Task: estimate the GGA-PBEsol result for a neutral vacancy on the Te sublattice in cubic CuNiTe [F-43m] (24-atom simulation cell).
Answer: density of states within about 0.4 eV of the Fermi level 0.549 states/eV per atom

Q: What does r²SCAN give for neutral antisite Ru on the Sn sublattice in tetragonal GeRu2Sn [P4/mmm] (32-atom simulation cell)?
A: The density of states within about 0.4 eV of the Fermi level is 0.438 states/eV per atom.